(Be, Ti) co-doped layered hexagonal GaN with 8.33% Be and 8.33% Ti on the cation sites, layers held flat, unstressed, disorder represented by a single Ga₄₀Be₄Ti₄N₄₈ quasirandom cell; r2SCAN+rVV10 (remark: not checked against measurements); ΔE relative to wurtzite: 372.7 meV per formula unit
Hf₀.₅Zr₀.₅O₂ (polar orthorhombic, No. 29) doped with Ga and P on 3.12% and 3.12% of the cation sites respectively, fully relaxed, one Hf₁₅Zr₁₅GaPO₆₄ SQS, uniform shift-across (SA) switching path through Pbcm, O passing through the cation planes; GGA-PBEsol (remark: not checked against measurements); barrier height for polarization switching: 151.8 meV per formula unit; ΔE between final and initial polarization states, E_final − E_initial, with dopants kept on their original sites: 2.3 meV per formula unit; Ps = ΔP/2 along the c axis: 76.5 μC cm⁻²
hexagonal La2O3 [P-3m1], Fe on La's site, net spin 4 μB at charge -1 and 3 μB at charge -2; HISS (remark: it has rearranged away from the named sites; a lower electronic state was found; such values missed their lab check); lattice relaxation energy in charge state -1, starting from the relaxed structure of charge state -2: 1.80 eV; lattice relaxation energy in charge state -2, starting from the relaxed structure of charge state -1: 1.48 eV
bare InP(110), surface In atom (bonded to 3 P, and to Cl of the adsorbate; 0.2 Å below the adsorbate-free surface's top heavy atom) beside reacted SiH2Cl2 (split into ClH2Si (on P) and Cl (on In)), coverage 0.68 per nm²; PBEsol ΔSCF on r2SCAN+rVV10 geometries (remark: its lab check passed, but had no case like this; other products may be lower); In 3d5/2 binding energy shift relative to the substrate peak: 0.08 eV
gas-phase dissociation GaMe(NMe2)⁺ → GaMe + NMe2⁺ (rearranged); ωB97M-V//ωB97X-D3(BJ) (remark: not checked against measurements); fragmentation energy at 0 K: 1.14 eV
gaseous Y(iPr)Cl, name: chloro(isopropyl)yttrium; ωB97M-V//ωB97X-D3(BJ) (remark: not checked against measurements); AEA (anion rearranges): 1.01 eV
Al–O bond cleavage in Al(OH)F(H₂O)-OAl(OH)₂(H₂O) (a cluster model of Al₂O₃) by HCl in aqueous solution, 3 additional explicit water molecules, 1 M preassociated etchant, incoming ligand binds to the metal first; ωB97M-V/SMD//B3LYP-D4 (remark: this method missed its lab check; the metal has fewer neighbors than in many solids, so may react far more easily than its film; the metal may hold too few waters; ωB97M-V's barriers on metals are below measured ones; forms with a further bridge, which can be much lower, were left out); Gibbs free energy of activation ΔG‡ at 25 °C for the greatest climb from the reactants or any previously reached minimum: 63.0 kJ/mol; log10 of the pseudo-first-order Eyring rate constant per bond in s⁻¹ at 25 °C and 1 mol/L preassociated etchant: 1.8
wet-etch step in which water cleaves the Zr-O bond of Zr(OSiH₃)₂(OH)-OSiH₃ (cluster model of Zr silicate), 3 extra explicit H2O, pure water, hydrolysis reaction; ωB97M-V/SMD//B3LYP-D4 (remark: this method missed its lab check; the change with temperature is unreliable; the metal has fewer neighbors than in many solids, so may react far more easily than its film; the metal may hold too few waters; ωB97M-V's barriers on metals are below measured ones; forms with a further bridge, which can be much lower, were left out); Gibbs free energy of activation ΔG‡ at 80 °C for the greatest climb from the reactants or any previously reached minimum: 53.1 kJ/mol; log10 of the per-bond transition state theory rate in s⁻¹ at 80 °C in pure H2O: 5.0; Gibbs free energy of activation ΔG‡ at 160 °C for the greatest climb from the reactants or any previously reached minimum: 54.7 kJ/mol; log10 of the per-bond transition state theory rate in s⁻¹ at 160 °C in pure H2O: 6.4